PET-OMAD-S (machine-learned potential) run on La3Hg2Sn4 (C2/m) finished: ΔHf = -0.67 eV per atom
SevenNet-0 (machine-learned potential) run on FeCo2Ru5 (No. 65) (remark: not the ground state; doubtful: it relaxed to a cell whose proportions differ from the given one's by over 8%) finished: ΔHf = 0.10 eV per atom
PET-OMAD-S (machine-learned potential) run on Ti2NbMo5 (No. 123) finished: ΔHf = -0.10 eV per atom
DFT (LDA) run on Mg3NbAu4 (No. 123) finished: ΔHf = -0.49 eV per atom
WC run on Hf3Sn (No. 223) finished: ΔHf = -0.27 eV per atom
PET-OMat-S (machine-learned potential) run on Ti8Ru3Ag (No. 123) finished: ΔHf = -0.39 eV per atom
rSCAN run on CsAu2Br3 (Cmcm) (remark: doubtful: it includes the strain energy of another functional's geometry) finished: ΔHf = -0.75 eV per atom
SCAN+rVV10 run on AlSeF (No. 12) finished: ΔHf = -2.10 eV per atom
DFT-r2SCAN run on ScGe3 (No. 194) finished: ΔHf = -0.20 eV per atom
r2SCAN+SOC run on Zr3Sn3Ta2N2 (No. 69) (remark: doubtful: it includes the strain energy of another functional's geometry) finished: ΔHf = -0.16 eV per atom
DFT-HSE06 run on Zr2S2SeTe (No. 6) (remark: doubtful: it includes the strain energy of another functional's geometry) finished: ΔHf = -1.35 eV per atom
DFT (LDA) run on TiZrSnS6 (No. 146) (remark: doubtful: it includes the strain energy of another functional's geometry) finished: ΔHf = -1.23 eV per atom
DFT-r2SCAN run on Li2AuTaSe2S2 (No. 42) finished: ΔHf = -0.94 eV per atom
DFT-HSE06 run on ZrRhPdCu (No. 47) (remark: doubtful: it includes the strain energy of another functional's geometry) finished: ΔHf = -0.78 eV per atom
DFT-r2SCAN run on MgGeTeO6 (No. 149) finished: ΔHf = -1.85 eV per atom
DFT-r2SCAN run on Li4Zn5 (No. 139) finished: ΔHf = -0.16 eV per atom